{"formula": "rhombohedral calcium ruthenium oxide (Ca₄RuO₆)", "sg": "#167", "case": "temperature: 300, mass of: Ca, mass: 137.3", "xc": "Boltzmann equation in r2SCAN, with Ca's mass set to 137.3", "remark": "without scattering by spins", "lattice thermal conductivity along b at 300 K by the Boltzmann equation in r2SCAN, with one element's mass changed [W/(m K)]": 3.31, "lattice thermal conductivity along c at 300 K by the Boltzmann equation in r2SCAN, with one element's mass changed [W/(m K)]": 4.78}
{"formula": "Fe23O25", "sg": "P-1", "xc": "r2SCAN+U", "density [g/cm³]": 5.63, "energy above competing phases [meV/atom]": 46, "experimental value": "Fe0.92O (alloy, wustite, NaCl type, Fm-3m): density 5.624 g/cm³"}
{"formula": "tetragonal scandium tungsten oxide (Sc₂WO₆)", "sg": "#136", "xc": "DFT (r2SCAN)", "density [g/cm³]": 5.82, "energy above competing phases [meV/atom]": 9, "cohesive energy [eV/atom]": 6.87}
{"formula": "(010)-oriented triclinic CsAs₂Te₄ surface", "sg": "#1", "xc": "r2SCAN+rVV10", "surface energy [J/m²]": 0.18}
{"formula": "hexagonal Dy₃CuSiS₇", "sg": "#173", "xc": "DFT (r2SCAN)", "energy of formation [eV per atom]": -1.78}
{"formula": "(101̄0)-oriented hexagonal Ba(OH)I surface", "sg": "#186", "xc": "r2SCAN+rVV10", "surface energy [J/m²]": 0.34}
{"formula": "rhombohedral bismuth cadmium oxide (BiCdO₃)", "sg": "#146", "xc": "DFT (r2SCAN)", "lattice thermal conductivity along a at 300 K by the Boltzmann equation in r2SCAN [W/(m K)]": 3.09, "lattice thermal conductivity along b at 300 K by the Boltzmann equation in r2SCAN [W/(m K)]": 3.09, "lattice thermal conductivity along c at 300 K by the Boltzmann equation in r2SCAN [W/(m K)]": 2.27, "free path beyond which half of the heat is carried at 300 K by the Boltzmann equation in r2SCAN [nm]": 43.5, "mean lattice thermal conductivity with one isotope of each element at 300 K by the Boltzmann equation in r2SCAN [W/(m K)]": 2.82, "share of the heat-carrying phonons' scattering that is by four-phonon collisions at 300 K by the Boltzmann equation in r2SCAN [%]": 7.2}
{"formula": "orthorhombic intermetallic Ca₂Ni₂Zn", "sg": "#71", "xc": "DFT (r2SCAN)", "volume [Å³ per atom]": 18.9}